Computed values

According to LDA on r2SCAN+rVV10 geometries, (0001)-oriented wurtzite-type Al₀.₈₆Sc₀.₁₄N between W-terminated WN(0001) electrodes at zero bias (8 cation planes thick, ordered alloy with zigzag chains of the rarer cation, NiAs-type WN strained to fit the film, abrupt single-domain model) (remark: not checked against measurements) has an E_z in the film (+z along the out-of-plane polarization) of 4.0 MV/cm.
According to HSE06, O_i near the interfaces of Hf₀.₅Zr₀.₅O₂ with a SiO₂ interlayer on Si(001) (0.1 Å into the amorphous Hf0.5Zr0.5O2 from interface 2, the first interface of SiO2 with Hf0.5Zr0.5O2, bonded to 1 Si + 2 Zr at charge 0, bonded to 1 Si + 2 Zr at charge -2, Fermi level at the VBM of Si, against O2 molecules) (remark: one site in one model; the defect moves or rebonds away from this site; its depth differs with its charge; not checked against measurements) has a formation energy, charge state -2 of -1.94 eV.
At the r²SCAN level, wz-GaN:Zn,W with 25% Zn and 8.33% W as percentages of all cation sites (stress-free, one quasi-random Ga32Zn12W4N48 cell) (remark: the same calculation in HSE06 missed its lab check) shows a calculated bandgap energy (counting any defect levels) of 0.45 eV.
At the PBEsol ΔSCF on r2SCAN+rVV10 geometries level, a C atom (bonded to 3 H and Al) of intact adsorbed AlMe2Cl on AlN(0001), with three F for every four top Al atoms (coverage 1.00 per nm²) (remark: its lab check passed, but had no case like this; the slab has an unscreened polarization field; the slab's own field lowers the top's lines by roughly 0.55 eV against the substrate's; at best metastable, as a reacted form is lower; a bond of the surface opens) shows an E_B(C 1s) (adsorbate-free surface E_vac = 0, calibrated to one experimental line) of 289.69 eV.